Computed values

TASK gives Ge substituting for As (site 1 of 4) in CdAl4As4Se (space group R3m) (1 in 16) (remark: doubtful: the moment doesn't fit the electron count, so bands are partly filled on this k-mesh) a net spin moment of the cell of 0.789 μB and a largest spin moment on one atom of 0.227 μB.
r2SCAN gives Mo2P3As(010) surface (space group #8) (9.4 Å thin film) a work function of 4.3 eV.
HSE06 predicts that ReRb2Cl6 (space group #225) (remark: not the ground state) has a volume of 30 Å³/atom.
r2SCAN+rVV10 gives Sc2ZrTi3Nb2C8 (space group C2/m) a formation energy of -0.9 eV/atom.